[r2SCAN on HSE06 geometries] β-trisilicon tetranitride (P6_3/m), oxygen interstitial, charge +1, spin 1/2, about C1 symmetry, nucleus: N with 3 Si at 1.75 Å, 2.72 Å from the atom with the most spin: quadrupole coupling eQVzz/h of ¹⁴N = -1.71 MHz, net spin on the atom (in its Voronoi cell) = 0.075 electrons
[PBEsol] Ag (elemental silver) (Fm-3m), substitutional manganese (remark: this method missed its lab check): change in formation energy at a hydrostatic volume change of -1.5% = -19 meV, change in formation energy at a hydrostatic volume change of +1.5% = 17 meV, change in formation energy at -2% biaxial strain in the (111) plane = -33 meV, change in formation energy at +2% biaxial strain in the (111) plane = 26 meV, change in formation energy at -1% strain under uniaxial stress along [100] = -2 meV, change in formation energy at +1% strain under uniaxial stress along [100] = 1 meV
[PBEsol on r2SCAN geometries] NiAl (nickel monoaluminide) (Pm-3m), sodium diffusion via vacancies, on the Ni sublattice, in a pair with one Ni vacancy (remark: not checked against measurements; an upper bound; activation energies built on it missed their lab check): migration barrier (in all three dimensions) = 2.73 eV, top of the highest hop in which the guest moves (above the lowest guest-vacancy pair) = 1.17 eV
[CCSD(T)//ωB97X-D3(BJ)] gas-phase dissociative electron attachment e⁻ + GaEt2Cl → GaEtCl⁻ + C2H5 (remark: not checked against measurements): thermochemical threshold energy at 0 K = 1.11 eV
[ωB97M(2)//PBE0-D3(BJ)] gas-phase reaction ZnCl2 + H2O → ZnCl(OH) + HCl (remark: not checked against measurements): reaction enthalpy at 298 K = 82.6 kJ/mol
[PBE0-D3(BJ)//ωB97X-D3(BJ)] reaction GaF2Cl(g) + e⁻ → GaFCl⁻(g) + F(g) (remark: not checked against measurements): thermochemical threshold energy at 0 K = 2.08 eV
[ωB97M-V//ωB97X-D3(BJ)] gas-phase dissociative ionization e⁻ + InMe(OSiMe3) → In(OSiMe3)⁺ + CH3 + 2 e⁻ (remark: not checked against measurements): thermochemical threshold energy at 0 K = 9.07 eV
[r2SCAN] m-hafnium dioxide, phosphorus dopant on a hafnium site, defect charge -1, P relaxes away from the ideal site: distance from P to O (the 7th nearest O among the neighbors of P and of its starting site) = 2.81 Å, stretching force constant between P and O (the 7th nearest O among the neighbors of P and of its starting site) = -0.3 eV/Å²
[PBEsol + Landauer transport] interstitial H at the Σ3 (112)[1-10] symmetric tilt grain boundary in CsCl-type RuAl, with 1.15 solute atoms per square nanometre (remark: the same calculation in r2SCAN missed its lab check on pure metals' clean boundaries): specific resistance added to the clean boundary's = -0.017 fΩ m², specific resistance = 0.604 fΩ m², mean electron reflection probability = 45.2 %, Landauer conductance per area = 0.7479 ×10¹⁵ S/m²
[r2SCAN] layered hexagonal (held flat) GaN with La on 8.33% of the cation sites, clamped to the wurtzite phase's (0001) plane at +1% biaxial strain, one quasi-random Ga44La4N48 cell (remark: not checked against measurements): lattice constant a = 3.289 Å, lattice constant c = 5.258 Å
[LDA on r2SCAN+rVV10 geometries] (Sr_Hf, V_O) defect pair at the 180° domain wall parallel to (100) in the polar orthorhombic Pca2₁ phase of HfO2, with the tetragonal pattern reversed and the polar layers in register, charge 0, defect at (0, 0, 0) and (0.25, -0.25, 0.25) of the non-polar parent's cell, 3-fold O site, one defect per 51 Å² of wall, wall moving with oxygen crossing the cation plane (remark: not checked against measurements): barrier for the same area of wall without the defect = 0.124 eV
[PBE0-D3(BJ)//ωB97X-D3(BJ)] the gas-phase dissociative electron attachment e⁻ + SnH(CF3) → SnH + CF3⁻ (remark: not checked against measurements): thermochemical threshold energy at 0 K = 0.72 eV
[RPBE ΔSCF on r2SCAN+rVV10 geometries] adsorbate-free CoSi2(111) cut to expose an intact Si-Co-Si sandwich layer, surface Co atom (bonded to 7 Si, and to Si of the adsorbate; 0.5 Å below the adsorbate-free surface's top heavy atom) beside reacted SiH3(NEt2) (split into C4H12NSi (on Co and Si) and H (on Co and Si)), at a coverage of 0.91/nm² (remark: its lab check passed, but had no case like this; other products may be lower): core-level Co 2p3/2 binding-energy shift (relative to the substrate's own line) = 0.20 eV
[rev-vdW-DF2//r2SCAN+rVV10] OH-covered SiO2 (101) surface (α-cristobalite model) with 4.9 (Si-O)3Si-OH groups per nm², etch step (*NH)3SiF + H(g) → (*NH)2SiF• + *NH2 (H• breaking the Si-N back bond, from the N side; NH in place of three of the site's O neighbours), A = 1.63 nm² per surface cell (remark: not checked against measurements): adsorption energy before reaction (negative if bound) = -0.06 eV, reaction energy (from the separated reactants to the product) = 0.08 eV
[rev-vdW-DF2] Cu(100) with adsorbed PH3 and no other surface species or termination layer, molecular adsorption, coverage 0.99 nm⁻² (remark: the same calculation in r2SCAN+rVV10 missed its lab check): adsorption energy (negative if bound) = -0.85 eV
[ωB97X-D3(BJ)] gaseous Nb(SH)2, name: bis(sulfanyl)niobium: Hirshfeld charge on the Nb atom = 0.38 e, Hirshfeld charge on each sulfanyl ligand = -0.19 e, Hirshfeld spin population on the Nb atom = 2.88, Hirshfeld spin population on each sulfanyl ligand = 0.06
[rev-vdW-DF2//r2SCAN+rVV10] otherwise Cl-covered Si(001)-2×1, reaction SiCl2(g) → SiCl2* (addition to dangling bonds; the Si atom bridges the two sites) at the two atoms of one dimer (bare Ge and bare Ge), 2.36 nm² cell (remark: not checked against measurements; one of the step's bonds has already formed): adsorption energy before reaction (negative if bound) = -1.19 eV
[ωB97M-V without VV10//ωB97X-D3(BJ)] gaseous BMe2(SiCl3), name: dimethyl(trichlorosilyl)borane (remark: not checked against measurements): mean static electronic polarizability = 15.7 Å³
[optB88-vdW//rev-vdW-DF2] net ALD reaction WBr5(g) + 9/4 Si2H6(g) → WSi2(s) + 27/4 H2(g) + 5/2 SiBr2(g) (remark: this method missed its lab check, putting depositions too far uphill): electronic reaction energy = -0.60 eV, reaction free energy with each gas at 1 bar (200 °C) = -4.23 eV, reaction free energy with each gas at 1 bar (300 °C) = -4.91 eV, reaction free energy with each gas at 1 bar (400 °C) = -5.60 eV
[RPBE//rev-vdW-DF2] Ru2P (diruthenium phosphide) (Pnma) (remark: not checked against measurements; has imaginary modes): harmonic enthalpy of formation at 298 K (from solid Ru and black phosphorus) = -0.399 eV/atom
[r2SCAN-D4//ωB97X-D3(BJ)] electron ionization of gaseous Rh(SiH3)(CO)3 with neutral loss of Rh(CO)3 to leave SiH3⁺ and 2 free electrons (remark: not checked against measurements): thermochemical threshold energy at 0 K = 11.05 eV
[r2SCAN+rVV10] GaAs (110) surface, otherwise clean, reaction Ga(CH3)2* → GaCH3* + CH3* (decomposition of an adsorbed fragment; the group's CH3 moves to a surface Ga atom that is bonded to its site, and its Ga atom bonds to a surface As atom that is two bonds from its site) at two bonded surface atoms (Ga-CH3 and As-Ga(CH3)2), lateral cell area of 1.35 nm²: zero-point correction to the activation barrier = -0.02 eV, zero-point correction to the reaction energy = 0.00 eV
[HSE06] bromellite (beryllia), oxygen monovacancy, energetically preferred configuration in each charge state (remark: not checked against measurements): lowest principal value of the elastic dipole (positive if it expands the crystal) (charge +2, Fermi level at the valence band top) = 5.0 eV, middle principal value of the elastic dipole (positive if it expands the crystal) (charge +2, Fermi level at the valence band top) = 5.0 eV, highest principal value of the elastic dipole (positive if it expands the crystal) (charge +2, Fermi level at the valence band top) = 13.9 eV
[r2SCAN+rVV10 on rescaled rev-vdW-DF2 geometries] one carbon atom incorporated on the silicon sublattice of CoSi at 3.0 Å below the Co/Si-terminated (100) face, C moves off-site on relaxation (remark: the same calculation in rev-vdW-DF2 missed its lab check on pure metals; the slab may have a lower magnetic state): segregation energy (from the like site 4.4 Å deep, negative if this site is favored) = -0.11 eV
[r2SCAN] amorphous In-Zn mixed oxide with a molar In-to-Zn ratio of 1:2, In atom (bonded to 5 O; to 6 O without the defect; 2.65 Å from the defect) at an O vacancy holding two H (charge +2; as one H on metal and a hydroxyl; the missing O was bonded to 2 In and 2 Zn; nearest metals Zn at 2.0 Å, In at 2.1 Å, In at 2.6 Å, Zn at 3.0 Å and Zn at 3.0 Å) (remark: not checked against measurements; a learned potential made the glass; without the cell's charged background, about 0.2 eV higher per unit of positive charge; with the core hole its sign may differ): initial-state In 1s binding-energy shift (relative to its element's mean in the defect-free film) = 0.36 eV, initial-state In 1s binding-energy shift (relative to the same atom without the defect) = 0.36 eV
[B3LYP-D4/C-PCM] the first transition state in the aqueous cleavage of the Sc-O bond of Sc(OH)F(H2O)-OSc(OH)2(H2O) (a cluster model of Sc2O3) by HF with H3O⁺, 3 further explicit waters, etchant at 1 mol/L, its parts already together, a path on which the metal first binds the new group; at this point: Sc-F forms: Sc-O distance (bond to the leaving group) = 2.058 Å, magnitude of the imaginary frequency = 114 cm-1, Sc-F distance (forming bond) = 2.958 Å, angle between the forming bond and the bond to the leaving group = 86 degrees
[transition-state theory on CCSD(T)//PBE0-D3(BJ)] gas-phase reaction Rh(iPr-amd)(CO)2 + NH3 → Rh(NH2)(CO)2 + HiPr-amd, iPr-amd: N,N'-diisopropylacetamidinato (remark: not checked against measurements; the saddle lies below the separated products; the barrier from the reactants' complex may be much higher): log10 of the rate per molecule in s⁻¹ under 100 Pa of the co-reactant (200 °C) = -7.4, log10 of the rate per molecule in s⁻¹ under 100 Pa of the co-reactant (300 °C) = -4.4, log10 of the rate per molecule in s⁻¹ under 100 Pa of the co-reactant (400 °C) = -2.3
[PBEsol (partly with r2SCAN force constants) + T-matrix and Boltzmann transport] α-gallia (R-3c), phosphorus dopant on a gallium site, [defect] = 1×10²⁰ cm⁻³, q = +2, ignoring scattering from mobile carriers (remark: the same calculation in r2SCAN missed its lab check on dopants that give free carriers; the defect's scattering is probably a little low): mean phonon-defect scattering rate from the force-constant change alone (1.5 THz) = 0.71 ns⁻¹, mean phonon-defect scattering rate from the force-constant change alone (2 THz) = 3.1 ns⁻¹, mean phonon-defect scattering rate from the force-constant change alone (3 THz) = 53 ns⁻¹, mean phonon-defect scattering rate from the force-constant change alone (4 THz) = 71 ns⁻¹, mean phonon-defect scattering rate from the force-constant change alone (6 THz) = 74 ns⁻¹, mean phonon-defect scattering rate from the force-constant change alone (8 THz) = 100 ns⁻¹
[HSE06] tetragonal yttrium disilicide, at the r2SCAN equilibrium geometry: mean Fermi velocity = 8.58 ×10⁵ m/s
[RPBE//rev-vdW-DF2] reaction HBr* → Br* + H* on Si-terminated C54-TiSi2(111) precovered with 18.4 Si per nm², lateral cell area: 1.36 nm² (remark: the surface itself rearranges; the layer rearranges into a lower form than its reference; the layer is metastable; a lower path, on which other bonds change too, may exist; the clean surface's value is doubtful): energy of the transition state less that on the clean surface, both relative to the gas = -0.09 eV
[scalar-relativistic r2SCAN] pair of neutral C and Kr atoms in vacuum, most stable electronic state found within the spin-unrestricted approach: expectation value of S² (0.9 Å apart) = 2.01, expectation value of S² (1 Å apart) = 2.01, expectation value of S² (1.1 Å apart) = 2.01, expectation value of S² (1.2 Å apart) = 2.01, expectation value of S² (1.3 Å apart) = 2.01, expectation value of S² (1.4 Å apart) = 2.02
[rev-vdW-DF2//r2SCAN+rVV10] Si(111) with a full layer of F, one on each top Si atom, etch step (*Si)3Si• + CCl4(g) → (*Si)3SiCl + CCl3(g) (the dangling bond taking Cl from CCl4), A = 1.15 nm² per surface cell (remark: r2SCAN+rVV10 missed its lab check on barriers; no saddle was found; semilocal DFT tends to lower or remove radicals' barriers; the barrier from the intact adsorbed state is unknown): overall barrier (largest rise from any state to a later one, desorption included) = 0.24 eV